Calculated properties

| Crystal | System | Functional | Remark | Site-projected moment of Ag (Hirshfeld scheme) [Bohr magnetons] | Total spin magnetic moment [Bohr magnetons] |
|---|---|---|---|---|---|
| one Ag atom on free-standing graphene with a 555-777 divacancy | at the energy maximum along the penetration reaction coordinate | r2SCAN+rVV10 | the spin state depends on the k-mesh | 0.06 | 1 |
| Ag (single atom) / free-standing pristine 1L 1T-HfS2 | at the energy maximum along the penetration reaction coordinate | r2SCAN+rVV10 | the spin state depends on the k-mesh | 0.00 | 1 |
| Ag (single atom) / free-standing pristine 1L 1T-PtS2 | at its landing site | r2SCAN+rVV10 | the spin state depends on the k-mesh | 0.14 | 1 |